First-principles data

trigonal AlIrO6Sr in #149 was studied in r2SCAN meta-GGA, where its dNN(Al–O) equals 1.89 Å, its dNN(Ir–O) equals 1.90 Å and its dNN(Sr–O) equals 2.52 Å.